Simulation summary

Formula & Method & Distance to the nearest Ta atom at the step's foot [Å] & AIM atomic charge at the step's foot [e] & Magnitude of the Hirshfeld spin moment at the step's foot [μB] \\
\hline
lone Sb adatom at a step of Ta(110) whose edge runs along a close-packed row & PBEsol & 2.82 & -0.69 & 0.00 \\